DFT results

| crystal | system | functional | remark | result |
|---|---|---|---|---|
| substrate-free HfO2 film with a thickness of 5 cation layers, cut parallel to the (111) plane of the polar Pca21 crystal | polar axis along c, 1×2 supercell, 1 O²⁻ transferred from the negative to the positive surface per 90 Å² | r2SCAN+rVV10 | not checked against measurements | mean bond length of O bound to 2 cations (at the polarization's negative face) 2.00 Å; mean Bader charge of O bound to 2 cations (at the polarization's negative face) -1.28 e; mean bond length of O bound to 3 cations (at the polarization's negative face) 2.15 Å; mean Bader charge of O bound to 3 cations (at the polarization's negative face) -1.33 e; mean bond length of O bound to 4 cations (at the polarization's negative face) 2.17 Å; mean Bader charge of O bound to 4 cations (at the polarization's negative face) -1.34 e |
| freestanding (001)-oriented monoclinic Hf0.5Zr0.5O2 (P21/c) thin film with a thickness of 2 cation layers | Hf/Zr alternating plane by plane, after adsorption of 2 H2O per side per 27 Å² cell | r2SCAN+rVV10 | not checked against measurements; sensitive to the arrangement of H | mean bond length of O bound to 2 cations (at the face with the higher vacuum level) 2.04 Å; mean Bader charge of O bound to 2 cations (at the face with the higher vacuum level) -1.28 e; mean bond length of O bound to 3 cations (at the face with the higher vacuum level) 2.10 Å; mean Bader charge of O bound to 3 cations (at the face with the higher vacuum level) -1.31 e; mean bond length of O bound to 4 cations (at the face with the higher vacuum level) 2.22 Å; mean Bader charge of O bound to 4 cations (at the face with the higher vacuum level) -1.34 e |
| isolated slab with 4 metal-atom layers built from bulk non-polar Pbcn ZrO2 in the (010) orientation | 5.0 x 5.6 x 5.2 Å reference cell for hkl, uncovered surfaces | r2SCAN+rVV10 | not checked against measurements; the Pbcn crystal isn't quite a minimum; it may have no barrier to the lower form; only metastable | mean bond length of O bound to 2 cations (at the surface) 2.01 Å; mean Bader charge of O bound to 2 cations (at the surface) -1.27 e; mean bond length of O bound to 3 cations (at the surface) 2.05 Å; mean Bader charge of O bound to 3 cations (at the surface) -1.29 e |